## amorphous InGaZnO4 (cooled at 3 K/ps), Ga atom (bonded to 4 O; 3.52 Å from the defect) at an O vacancy (charge +2; the missing O was bonded to 1 In, 1 Ga and 2 Zn; nearest metals Zn at 2.2 Å, In at 2.5 Å, Ga at 2.7 Å, Zn at 3.0 Å and In at 3.5 Å)
r2SCAN results
remark: such values missed their lab check; a learned potential made the glass; includes a lasting rearrangement of the glass
⁷¹Ga NMR quadrupolar coupling parameter C_Q: 21.2 MHz
quadrupolar asymmetry: 0.24

## amorphous In-Ga-Zn oxide (In:Ga:Zn = 3:1:1), Ga atom (bonded to 5 O; 3.91 Å from the defect) at an O vacancy holding one H (charge +1; as H on metal; the missing O was bonded to 2 In and 1 Zn; nearest metals In at 1.8 Å, Zn at 1.9 Å, In at 2.1 Å, In at 3.3 Å and Zn at 3.4 Å)
LAK on r²SCAN geometries results
remark: such values missed their lab check; a learned potential made the glass; includes a lasting rearrangement of the glass
⁷¹Ga NMR quadrupolar coupling parameter C_Q: 18.2 MHz

## non-crystalline Ga2O3, Ga atom (bonded to 4 O; 3.07 Å from the defect) at an O vacancy holding two H (charge +2; as one H on metal and a hydroxyl; the missing O was bonded to 3 Ga; nearest metals Ga at 1.8 Å, Ga at 1.9 Å, Ga at 2.4 Å, Ga at 3.1 Å and Ga at 3.5 Å)
r2SCAN results
remark: such values missed their lab check; a learned potential made the glass
⁷¹Ga NMR quadrupolar coupling parameter C_Q: 27.1 MHz
quadrupolar asymmetry: 0.42

## amorphous In-Ga-Zn oxide (In:Ga:Zn = 4:1:1), Ga atom (bonded to 5 O at 1.90 to 2.00 Å), defect-free, quenched sample 3
HSE06 on r²SCAN geometries results
remark: such values missed their lab check; a learned potential made the glass
⁷¹Ga NMR quadrupolar coupling parameter C_Q: 11.6 MHz

## amorphous In-Ga-Zn-O (In:Ga:Zn = 2:3:1), Ga atom (bonded to 5 O; 3.80 Å from the defect) at interstitial H (charge -1; as H on metal; nearest metals Zn at 1.6 Å, Ga at 2.6 Å, Ga at 2.7 Å, Ga at 3.1 Å and Ga at 3.1 Å)
r2SCAN results
remark: such values missed their lab check; a learned potential made the glass; usually not the lowest form at this charge
⁷¹Ga NMR quadrupolar coupling parameter C_Q: -20.2 MHz
quadrupolar asymmetry: 0.57

## amorphous In-Ga-Zn-O (In:Ga:Zn = 3:1:2), Ga atom (bonded to 4 O; 3.09 Å from the defect) at an O vacancy (charge +2; the missing O was bonded to 2 In and 1 Ga; nearest metals In at 2.2 Å, In at 2.5 Å, Ga at 3.0 Å, Ga at 3.1 Å and In at 3.3 Å)
LAK on r²SCAN geometries results
remark: such values missed their lab check; a learned potential made the glass; includes a lasting rearrangement of the glass
⁷¹Ga NMR quadrupolar coupling parameter C_Q: 10.7 MHz

## Ga-Zn-O in the amorphous phase (Ga:Zn at. ratio 1:1), Ga atom (bonded to 4 O; 2.54 Å from the defect) at interstitial H (charge +1; as a hydroxyl; nearest metals Ga at 2.4 Å, Ga at 2.5 Å, Ga at 2.5 Å, Zn at 2.6 Å and Zn at 2.7 Å)
LAK on r²SCAN geometries results
remark: such values missed their lab check; a learned potential made the glass
⁷¹Ga NMR quadrupolar coupling parameter C_Q: 12.9 MHz

## amorphous In-Ga-Zn-O (In:Ga:Zn = 1:3:6), Ga atom (bonded to 4 O; 3.28 Å from the defect) at interstitial H (charge -1; as a hydroxyl; nearest metals Zn at 2.5 Å, Zn at 2.6 Å, In at 2.7 Å, Ga at 3.0 Å and Zn at 3.0 Å)
LAK on r²SCAN geometries results
remark: such values missed their lab check; a learned potential made the glass; it may ionize in a larger cell; metals trap two of the electrons, and in HSE06 such forms are almost never as stable as charge +1; includes a lasting rearrangement of the glass
⁷¹Ga NMR quadrupolar coupling parameter C_Q: 19.1 MHz